Computed values

PET-OMAD-S (machine-learned potential) run on Al2InP2As (space group #119) (remark: without LO-TO splitting) finished: top zone-centre optical mode = 413 cm^-1
SevenNet-0 (machine-learned potential) run on Al4CuRh3 (space group #123) finished: stiffness matrix element C44 = 44.81 GPa, isotropic Poisson ratio (VRH) = 0.406, polycrystalline P-wave velocity = 5.354 km s⁻¹, polycrystalline transverse sound velocity = 2.126 km s⁻¹, θD from elastic constants = 301.4 K
optB88-vdW run on ZrTaAl4 (space group F-43m) finished: electronic density of states near the Fermi level (within about 0.2 eV) = 0.436 states/eV per atom
PBEsol run on Al8CdCaO14 (space group #5) finished: cell volume per atom = 12.3 Å³/atom